First-principles data

r2SCAN on HSE06 geometries run on InGaZnO4 [P2/m], Li on Zn's site next to N on O's site, Ga and Zn ordered in rows, charge +3, spin 1/2, on the O site with 2 Ga and 2 Zn at a mean 1.99 Å, about C1 symmetry, nucleus: Zn with 4 O at 1.93 to 2.16 Å, 3.01 Å from the atom with the most spin finished: CQ(⁶⁷Zn) = 49.2 MHz, integrated spin magnetization in the atom's Voronoi volume = 0.002 electrons
HSE06 ΔSCF on r2SCAN geometries run on amorphous In-Ga-Zn oxide (In:Ga:Zn = 4:2:3), Ga atom (neighbours O at 1.82, 1.85 and 1.92 Å; H at 1.60 Å; nearest metal Zn at 2.84 Å; 1.6 Å from the defect) at an O vacancy holding one H (charge -1; as H on metal; the missing O was bonded to 1 In, 1 Ga and 2 Zn; nearest metals Ga at 1.7 Å, Zn at 2.1 Å, In at 2.5 Å, Zn at 2.9 Å and Zn at 3.5 Å) (remark: not checked against measurements; a learned potential made the glass; it may ionize in a larger cell; metals trap two of the electrons, and in HSE06 such forms are almost never as stable as charge +1; without the cell's charged background, about 0.2 eV higher per unit of positive charge) finished: XPS chemical shift ΔEb of the Ga 2p level relative to its mean in the defect-free film = 0.21 eV
HSE run on θ-aluminium oxide, Al-vacancy-assisted migration of Al-site Ga, path: the lowest for long-range travel along one line, charge -3 (remark: not checked against measurements) finished: E_mig = 2.65 eV
CCSD(T)//ωB97X-D3(BJ) run on ion-pair production in the gas phase (e + WHCl4 → WCl4⁺ + H⁻ + e) (remark: not checked against measurements) finished: thermochemical onset at 0 K = 9.32 eV
r2SCAN+rVV10//rev-vdW-DF2 run on scission of surface-bound CH3N(C)CH2CN(CH)CH3 into surface-bound CH3N(C)CH2C and CH3NCH on Ni(111) (remark: the same calculation in rev-vdW-DF2 missed its lab check) finished: barrier height from the adsorbed reactant to the transition state = 0.63 eV
PBEsol ΔSCF on r2SCAN+rVV10 geometries run on uncovered (110) face of molybdenum, C atom (in C3H7Si; bonded to 2 H and 2 C) of reacted Si(nPr)Cl3 (split into C3H7Si (on Mo) and 3 × Cl (on Mo)), at a coverage of 0.89/nm² (remark: its lab check passed, but had no case like this; other products may be lower; a charge-transfer final state, so the main line may lie higher) finished: C 1s core-level binding energy (CLBE, Fermi-level reference, aligned to one measured peak) = 284.74 eV
r2SCAN on HSE06 geometries run on diamond cubic Si [Fd-3m], Ge on Si's site next to interstitial Co, charge +1, spin 1, about C2v symmetry, nucleus: Si with 4 Si at 2.36 to 2.39 Å and 1 Co at 2.73 Å, 2.73 Å from the atom with the most spin finished: integrated spin magnetization in the atom's Voronoi volume = -0.006 electrons
r²SCAN run on LaMgRh intermetallic [Pnma], relaxed using the r2SCAN functional, b the shortest axis and c the longest finished: Fermi velocity averaged over the Fermi surface = 3.52 ×10⁵ m/s